DFT results

At the r²SCAN level, CaPt12Zn3 (Im-3m) shows a B0 of 209 GPa. At the r²SCAN, with faces that a learned potential relaxed and DFT didn't level, tetragonal BFe4Ge2 (I4/mcm) shows an E_f (5 nm NP, from slabs relaxed by MLIP, not DFT) of 0.117 eV/atom.